Calculated properties

[PBEsol] anti-CdI2-type ditantalum carbide, (11-20) surface, 4.6 Å thick film: computed band gap = 0.00 eV; vs experiment: bulk Ta2C (P-3m1): band gap = 0 eV (a metal, no gap)
[WC] RuTe2, (010) film, about 13 Å thick: computed band gap = 0.00 eV